1. amorphous InGaZnO4 bearing 6.9 OH groups per square nanometer, surface Ga atom (bonded to 4 O, and to O of the adsorbate; 2.7 Å below the adsorbate-free surface's top heavy atom) beside the adsorbed product of the step O-MoO2Cl* + H2O → O-MoO2(OH)* + HCl (earlier: MoO2Cl2 binds at O-H and loses Cl as HCl), coverage 0.86 per nm²: PBEsol ΔSCF on r2SCAN+rVV10 geometries (remark: its lab check passed, but had no case like this; one small patch, and a learned potential made the glass; the surface is metastable, as it has a lower form; its calibration, in a metal, may not carry over; the product may have lower forms) gallium 2p3/2 ionisation energy referred to the adsorbate-free surface's vacuum level after calibration against a single measured line 1121.89 eV
2. fluorinated β-Ga2O3(010), with 2.9 terminal F and 8.7 bridging F per nm², surface Ga atom (bonded to 2 F and 3 O; 1.6 Å below the surface's top heavy atom; one of 4 alike): HSE06 ΔSCF on r2SCAN+rVV10 geometries (remark: its lab check passed, but had no case like this; the surface is metastable, as it has a lower form; its calibration, in a metal, may not carry over) Ga 2p3/2 photoelectron peak position on a vacuum-referenced binding-energy scale calibrated with one experimental line 1124.85 eV